Computed values

hexagonal Ru (space group P6<sub>3</sub>/mmc, #194), substitutional-interstitial Mo-N pair (Mo on the Ru site), separated by 4.28 Å, 1 host atom adjacent to both, 6 Ru around N, 96-site supercell by PBEsol on rescaled r²SCAN geometries (remark: not checked against measurements; may not be converged with the k-mesh) => binding energy (positive for attraction) 0.005 eV
Mo (space group Im-3m), B-H pair (interstitial B and interstitial H), 108-site supercell, 1.91 Å apart, sharing 3 host neighbours, B beside 6 Mo, H beside 4 Mo by RPBE on rescaled r²SCAN geometries (remark: not checked against measurements) => binding energy (positive for attraction) -0.145 eV